formula  symmetry  case  functional  remark  result
Ru5Rh  R32  (10-10) surface, 4.0 Å film  HISS  -  average DOS within approximately ±0.2 eV of the Fermi level 0.693 states/eV per atom
Mn3B4  Immm  (100) surface plane, 5.8 Å film  r2SCAN  -  average DOS within approximately ±0.2 eV of the Fermi level 0.392 states/eV per atom; spin polarisation in the vicinity of the Fermi level -31.10 %; max. atomic spin moment ms 3.631 μ_B
WSi  -  (101) film, about 11 Å thick  r2SCAN  -  average DOS within approximately ±0.2 eV of the Fermi level 0.301 states/eV per atom
Heusler Rh2NiSn  -  (110) surface plane, 8.6 Å film  LDA  -  average DOS within approximately ±0.2 eV of the Fermi level 1.420 states/eV per atom; spin polarisation in the vicinity of the Fermi level -41.39 %; max. atomic spin moment ms 0.585 μ_B
Zr2AlC  R-3m  (11-20) surface, 6.6 Å film  HSE06  -  average DOS within approximately ±0.2 eV of the Fermi level 0.583 states/eV per atom
SrRh2Sn2  I4/mmm  (100) surface plane, 8.8 Å film  PBEsol  -  average DOS within approximately ±0.2 eV of the Fermi level 0.503 states/eV per atom
Pd4Ni  -  slab model of the (001) surface, about 9 Å thick ({100} on the underlying cubic axes)  SCAN+rVV10  -  average DOS within approximately ±0.2 eV of the Fermi level 1.004 states/eV per atom; spin polarisation in the vicinity of the Fermi level -44.31 %; max. atomic spin moment ms 1.073 μ_B
CoNi2Te2  Ibam  (010) surface plane, 10.4 Å film  PBEsol  -  average DOS within approximately ±0.2 eV of the Fermi level 0.745 states/eV per atom
SrCo2Sb2  I4/mmm  (101) surface plane, 12.0 Å film  HSE06  -  average DOS within approximately ±0.2 eV of the Fermi level 0.183 states/eV per atom; spin polarisation in the vicinity of the Fermi level 25.73 %; max. atomic spin moment ms 1.950 μ_B
TaNb2Mo3  Cmm2  (010) surface plane, 11.4 Å film  HISS  -  average DOS within approximately ±0.2 eV of the Fermi level 0.676 states/eV per atom
Fe3Al  I4/mmm  (100) surface plane, 4.0 Å film  HSE06  doubtful: the run may have ended in a false, metastable or unconverged electronic or spin state  average DOS within approximately ±0.2 eV of the Fermi level 0.342 states/eV per atom; spin polarisation in the vicinity of the Fermi level -16.00 %
HfAg  -  slab model of the (001) surface, about 13 Å thick, with Zr for the outermost Hf  OFR2  -  average DOS within approximately ±0.2 eV of the Fermi level 1.005 states/eV per atom
V2AlN  R-3m  (11-20) surface plane, 4.3 Å film  r2SCAN  -  average DOS within approximately ±0.2 eV of the Fermi level 0.764 states/eV per atom
Mn5Fe2Ni3  P4/mmm  (110) surface plane, 4.0 Å film  PBEsol  -  average DOS within approximately ±0.2 eV of the Fermi level 0.787 states/eV per atom; max. atomic spin moment ms 3.792 μ_B
Ti2WAl  P4/mmm  (110) surface, 6.8 Å film  r2SCAN+rVV10  -  average DOS within approximately ±0.2 eV of the Fermi level 1.155 states/eV per atom
HfRuSi  Pnma  (100) surface plane, 12.7 Å film  HSE06  -  average DOS within approximately ±0.2 eV of the Fermi level 0.433 states/eV per atom
MgZrNi2  Amm2  (010) surface plane, 8.4 Å film  LDA  -  average DOS within approximately ±0.2 eV of the Fermi level 0.818 states/eV per atom
VMo2  I4/mmm  (001) surface, 9.2 Å film  PBEsol  -  average DOS within approximately ±0.2 eV of the Fermi level 1.638 states/eV per atom
Ni2AgSi  P4/mmm  (110) surface plane, 3.9 Å film  r2SCAN  -  average DOS within approximately ±0.2 eV of the Fermi level 0.585 states/eV per atom
SrIrRh2Ga4  R-3m  (10-10) surface plane, 6.1 Å film  BLYP  -  average DOS within approximately ±0.2 eV of the Fermi level 0.592 states/eV per atom
NiAlS2  I-42d  (110) surface plane, 5.5 Å film  PBEsol  -  average DOS within approximately ±0.2 eV of the Fermi level 0.614 states/eV per atom; spin polarisation in the vicinity of the Fermi level -87.76 %; max. atomic spin moment ms 0.757 μ_B
Ca2MgPd2  Immm  -  mBEEF  -  average DOS within approximately ±0.2 eV of the Fermi level 0.405 states/eV per atom
Mg3PtAl3Ge2  P-62m  -  r2SCAN+SOC  -  average DOS within approximately ±0.2 eV of the Fermi level 0.203 states/eV per atom
Sc2As  P4/nmm  (100) surface plane, 11.8 Å film  HSE06  -  average DOS within approximately ±0.2 eV of the Fermi level 0.772 states/eV per atom